Q: What does PBEsol give for SnHgSr (space group P6_3mc) (after r2SCAN structural relaxation)?
A: The vF (Fermi-surface average) is 5.32 ×10⁵ m/s.

Q: What does HSE06 give for the (O_N–H_i) defect complex in c-boron nitride (ground-state configuration in each charge state) (remark: the pair may not be bound; not checked against measurements)?
A: The relaxation volume (charge state +2, electron reservoir at the VBM) is 5.0 Å3, the V_rel (q = +2, EF = CBM) is 6.1 Å3, the minimum dE_f/dε over defect orientations for biaxial tensile strain in the (001) plane, q = +2, EF at the VBM is -211 meV/%, the (dE_f/dε_∥)_max over orientations, (001) biaxial strain, tension positive, q = +2, EF = E_VBM is -167 meV/%, the dE_f/dε for uniaxial stress ∥ [110] (ε > 0 in tension, q = +2, EF = E_VBM, min. over orientations) is -177 meV/% and the maximum strain derivative of the defect formation energy over orientations, uniaxial tension along [110], charge state +2, Fermi level at the VBM is -37 meV/%.

Q: What does rev-vdW-DF2 give for an ordered monolayer of the phosphonic acid C2H7O3P (R-PO(OH)2 → RPO3H* + H*, R = ethyl, H* on a surface anion) on anatase-type TiO2 with a clean exposed (101) plane (grafting density 5.17 molecules/nm², 2 per simulation cell) (remark: this kind of calculation missed its lab check; such changes were mostly too negative; protons moved, so the layer isn't quite the equation's product)?
A: The coating-induced vacuum level shift without band bending is -1.58 eV.

Q: What does r2SCAN+rVV10 give for the clean Cu(111) surface after uptake of 1.5 N atoms/nm² (0.66 nm² surface cell)?
A: The avg. Bader partial charge prior to modification, surface Cu binding 1 added N is -0.03 e, the mean Bader charge of surface Cu bonded to 1 added N, after modification is 0.24 e, the mean Cu–Cu back-bond length before modification, for back bonds that stay intact, surface Cu bonded to 1 of the added N is 2.513 angstrom and the mean bond distance from surface Cu carrying 1 added N to its back-bonded Cu neighbours, intact bonds, after modification is 2.559 angstrom.

Task: estimate the ωB97M(2)//PBE0-D3(BJ) result for the gas-phase reaction HMe-amd → CH3NCCH2 + CH3NH2 (HMe-amd: N,N'-dimethylacetamidine) (remark: not checked against measurements).
Answer: enthalpy of reaction at 298 K 151.4 kJ/mol

Q: What does r²SCAN give for a regular Si-O bond near the interface of SiO2 on the polar faces of 4H-SiC (0.1 Å into the amorphous SiO2 from interface 1, the Si face, (0001), of 4H-SiC against SiO2, total charge 0, reaction: Si-O + H2 → Si-H + H-O) (remark: one path at one site in one model; the reactants have a lower arrangement; not checked against measurements)?
A: The energy of the reaction-path starting point relative to the neutral site and H2 at infinite separation is 1.25 eV.

Task: estimate the r2SCAN+rVV10 on rescaled PBEsol geometries result for the step along [011] on the Al-ended (100) surface of RuAl (space group Pm-3m) (unreconstructed, one layer high, from the vicinal (2 -1 1) surface with terraces 4.2 Å wide, third lowest-energy edge termination in PBEsol at midway chemical potentials, whose least coordinated atom is Ru with 8 neighbours, with 1 fewer Al atom per period than the crystal and its terraces would have) (remark: run without spin, though a magnetic state lies lower; such dipoles came out smaller than the few measured ones).
Answer: electric dipole moment of one repeat length of step (positive for work function change ΔΦ < 0) -0.823 D

Q: What does HSE06 on r2SCAN geometries give for an In atom (neighbours O at 2.11, 2.15, 2.17, 2.19 and 2.20 Å; H at 2.39 Å; nearest metal In at 3.28 Å; 2.39 Å from the defect) at interstitial H (charge 0; as H on metal; nearest metals Zn at 1.7 Å, In at 2.4 Å, Zn at 2.8 Å, In at 2.9 Å and Zn at 3.1 Å) in amorphous In-Zn oxide (In:Zn = 1:2) (remark: a learned potential made the glass; the structure isn't a minimum in HSE06; this form is never the stable one in HSE06)?
A: The s-like net spin within the atom's PAW radius is -0.004 electrons, the p-orbital spin population in the atom's PAW sphere is 0.000 electrons and the d-projected spin population within the atomic PAW sphere is 0.006 electrons.

Task: estimate the ωB97M-V/C-PCM//B3LYP-D4 with no outer waters result for the binding of neutral C2H2O4 to [NbO(OH)3(H2O)2] in water yielding [NbO(C2O4)(OH)(H2O)2] and 2 H2O (ligand, in any protonation state: oxalate) (remark: not checked against measurements, and ωB97M-V/SMD's mean absolute error on binding constants is 8.1 log units).
Answer: log Keq at 25 °C 6.7

Task: estimate the r2SCAN+rVV10//rev-vdW-DF2 result for the reaction of adsorbed cyclo[CCH2CH2CHCCHCH2CH] with adsorbed O to adsorbed cyclo[CCCH2CH2CCHCH2CH] and OH on Ir(111) (remark: the same calculation in rev-vdW-DF2 missed its lab check).
Answer: reaction barrier referenced to the separately adsorbed reactants 1.33 eV

Task: estimate the ωB97X-D3(BJ) result for gaseous MoCp2Br2⁻ (doublet, in loosely held pieces, anion of: dibromobis(cyclopentadienyl)molybdenum).
Answer: zero-point vibrational energy 4.694 eV

Q: What does r²SCAN give for V_O with added F near the a-Al2O3/a-InGaZn4O7 interface (1.0 Å into the a-InGaZn4O7 from interface 1) (remark: one site in one model; a lower structure may be missing; not checked against measurements)?
A: The defect passivation energy, F2 molecule reference, mid-gap Fermi level of amorphous InGaZn4O7 (negative = energy released) is -4.06 eV and the passivation reaction energy with HF as source and 1/2 H2 as by-product, EF at mid-gap of amorphous InGaZn4O7 (negative if exothermic) is -1.24 eV.

Task: estimate the r2SCAN on r2SCAN+rVV10 geometries result for a Si atom (in C2H7Si; bonded to H and 2 C, and to O of the surface) of the adsorbed product of the step O-SiMe2(NMe2)* → O-SiHMe2* + MeN=CH2 (earlier: SiMe2(NMe2)2 binds at O-H and loses NMe2 as HNMe2) on α-cristobalite SiO2(101) with 4.9 Q³ silanols/nm² (at a coverage of 0.61/nm²) (remark: the product may have lower forms).
Answer: Bader atomic charge q(Si) in the electronic ground state 2.87 e, final-state Bader charge of Si, including the core-hole charge 2.23 e and ΔN_Bader of the adsorbate (core-hole state minus ground state, overestimates charge transfer) 0.21

Q: What does ωB97M(2)//PBE0-D3(BJ) give for the gas-phase reaction AlMe2(CH2SiMe3) → AlMe2 + CH2SiMe3 (remark: not checked against measurements)?
A: The bond dissociation enthalpy at 298 K is 359.3 kJ/mol.

Q: What does r2SCAN+rVV10 give for a slab model of the tetragonal HfO2 (101) surface (P42/nmc, free-standing, 5 cation layers) (nitrogen incorporated at both surfaces, 1 × (2 N replacing 3 O) per side in each 45 Å² surface cell, axes of the 3.6 × 3.6 × 5.2 Å cell) (remark: not checked against measurements; it may have no barrier to the lower form; only metastable)?
A: The interlayer relaxation between cation layers 1 and 2 relative to the bulk (numbered from the surface, averaged over both faces) is -2.6 % and the interlayer relaxation between cation layers 2 and 3 relative to the bulk (numbered from the surface, averaged over both faces) is 1.4 %.

Q: What does r²SCAN give for a Ga atom (bonded to 5 O; 2.41 Å from the defect) at an O vacancy (charge 0; the missing O was bonded to 3 Ga; nearest metals Ga at 1.3 Å, Ga at 1.7 Å, Ga at 2.4 Å, Ga at 3.3 Å and Ga at 3.7 Å) in amorphous Ga2O3 (remark: not checked against measurements; a learned potential made the glass; with the core hole its sign may differ)?
A: The initial-state Ga 1s core-level shift (CLS) from the mean Ga binding energy in the defect-free film is 0.19 eV and the initial-state Ga 1s core-level binding energy shift relative to the same atom in the defect-free structure is 0.37 eV.